First-principles data

[r2SCAN+U] Pd2Fe3NaO9 [R-3c]: mean atomic volume = 11.0 Å^3/atom
[r²SCAN] MoHf3Mg [P4/nmm]: mean atomic volume = 20.7 Å^3/atom